Compound; Space group; Case; Method; Remark; Result
Y₂CoNi₃As₄ (yttrium cobalt nickel arsenide); #21; -; r²SCAN; -; "electronic DOS in a window of about ±0.4 eV centered on the Fermi energy 0.331 states/eV per atom; spin polarization around the Fermi energy 4.83 %; maximum spin magnetic moment on a single atom 1.394 μB"
intermetallic Zn₄Ga₅Al₂; #12; (100) slab, 10.4 Å film; r²SCAN; doubtful: it includes the strain energy of another functional's geometry; surface energy 0.47 J/m²
In₃GaAl₄Sb₈ (indium gallium aluminum antimonide); #6; neutral Sb-on-In antisite defect (site 2 of 3), 32-atom cell, from the pure elements; HSE; doubtful: it includes the strain energy of another functional's geometry; formation energy E_f 1.93 eV
Mn2CoAl; F-43m; Zn substituting for Mn (next to 4 Co and 4 Mn), 1 in 16; r²SCAN; -; "M_tot per cell 59 μB; maximum spin magnetic moment on a single atom 3.600 μB"
L12-ordered PtFe₃; -; (311) slab, 4.4 Å film; GGA-PBEsol; -; total magnetic moment per atom 2.23 μ_B/atom
Rh3Zn2Al; Cmmm; (010) surface, 18.9 Å film; r²SCAN; -; "⟨dNN⟩ 2.560 Å; slab thickness between the outermost nuclei 16.98 Å; shortest interatomic contact 2.541 Å"
intermetallic Zr₅Zn; #123; (110) slab, 8.9 Å film; HSEsol; -; electronic DOS in a window of about ±0.2 eV centered on the Fermi energy 1.222 states/eV per atom
Rh₂Ge (rhodium germanide); #62; (100) slab, 5.4 Å film; r²SCAN+SOC; doubtful: it includes the strain energy of another functional's geometry; surface energy 1.81 J/m²
Cd₂GeTe₄; #121; -; AM05; -; electron band mass 0.15 m_e
MgTiTa; P4/nmm; (110) surface, 4.6 Å film; r²SCAN; -; surface energy 1.76 J/m²
Pt₄S₂Se₅Te; #156; neutral Pt vacancy (site 3 of 4), 36-atom cell, from the pure elements; r²SCAN+D3(BJ); -; formation energy E_f 3.62 eV
intermetallic Zr₂Ni₃Sn₂; #160; (112̄0) slab, 10.9 Å film; HSE; doubtful: it includes the strain energy of another functional's geometry; surface energy 1.81 J/m²